Computed values

Task: estimate the HSE06-D3(BJ)//r2SCAN+rVV10 with a ωB97M-V cluster correction result for the reaction Si-H* + Ge(NMe2)4 → Si-Ge(NMe2)3* + HNMe2 (ligand exchange on a hydrogen-ended surface) on 2×1-reconstructed Si(100) surface with each dimer atom capped by a single hydrogen atom (1.18 nm² cell) (remark: not checked against measurements).
Answer: reactant adsorption energy (negative if bound) -0.73 eV, ΔE_rxn (separated reactants → separated products) -0.75 eV, ΔE (separated reactants → adsorbed products, before desorption) -1.10 eV and desorption energy of the gas-phase product 0.35 eV

Task: estimate the ωB97M-V//ωB97X-D3(BJ) result for the gas-phase dissociation NbF5(py)⁺ → NbF4(py) + F⁺ (py: pyridine) (remark: not checked against measurements).
Answer: E_diss at 0 K 12.58 eV